First-principles data

The reaction O-H* + ZnEt2 → O-ZnEt* + C2H6 (ZnEt2 = diethylzinc) at a full inhibitor layer of (dimethylamino)trimethylsilane (bound by SiMe3(NMe2) + H* → SiC3H9* + C2H7N; 2.8 per nm²) on amorphous SiO₂ with 4.1×10¹⁴ OH/cm² (10 Pa gas pressure, 1.45 nm² cell) was studied in transition-state theory on ωB97M-V//r2SCAN+rVV10 (remark: not checked against measurements; one patch of a glass that a learned potential made; the slab has a lower form; with estimated vibrations), where its Arrhenius activation energy of the reaction from the adsorbed state (250 °C) equals 0.98 eV, its log10 of the rate constant of the reaction from the adsorbed state in s⁻¹ (250 °C) equals 1.8, its log10 of the reverse rate constant in s⁻¹ (250 °C) equals -6.2, its log10 of the rate constant of desorption of the gaseous product in s⁻¹ (250 °C) equals 12.8 and its log10 of the reaction probability per collision (250 °C) equals -10.2.